Compound & Case & Method & Vertical rise Δz of O at 5.24 fs [angstrom] & Vertical rise Δz of O at 10.98 fs [angstrom] & Vertical rise Δz of O at 16.57 fs [angstrom] & Vertical rise Δz of O at 24.68 fs [angstrom] & Vertical rise Δz of O at 34.31 fs [angstrom] & Vertical rise Δz of O at 47.81 fs [angstrom] \\
\hline
initially bare Al(110), then modified (added O: 1.1 per nm²) & recoil ejection of O from the surface, kick along the outward normal to the O atom, which has 3 O-Al bonds to the surface and is outermost, 0.90 nm² cell at 0 K, one trajectory after a recoil of 9.075 eV & r2SCAN molecular dynamics & 0.54 & 1.07 & 1.51 & 2.02 & 2.51 & 3.06 \\